DFT results

amorphous 5:1:6 indium-gallium-zinc oxide, In atom (bonded to 4 O at 1.99 to 2.09 Å), quenched, defect-free, sample ID 3 / r²SCAN with semicore states (remark: such values missed their lab check, which had only other elements; a learned potential made the glass) / quadrupole coupling constant C_Q of ¹¹⁵In: 347 MHz
gaseous MoCl5(NHMe2), name: pentachloro(dimethylamine)molybdenum / PBE0-D3(BJ)//ωB97X-D3(BJ) (remark: not checked against measurements) / vertical ionisation energy (VIE): 8.59 eV / vertical electron affinity (VEA): 3.42 eV / adiabatic electron affinity: 3.80 eV / anion VDE: 3.95 eV
lone Re adatom at an A-type step edge on the Re(0001) surface / transition-state theory on r²SCAN+rVV10 (remark: this method missed its lab check on barriers) / terrace site-to-site jump frequency per path at 25 °C: 66 s⁻¹ / terrace site-to-site jump frequency per path at 100 °C: 9000 s⁻¹ / terrace site-to-site jump frequency per path at 250 °C: 2.5e+06 s⁻¹ / terrace site-to-site jump frequency per path at 400 °C: 5.6e+07 s⁻¹
Al in Fm3̄m, cubic, compressed along the [100] axis, cell otherwise free to relax / GGA-PBEsol (remark: not checked against measurements) / ideal compressive strength (first maximum of the true stress): 8.27 GPa / engineering compression strain ε_peak corresponding to the peak stress: 11.3 %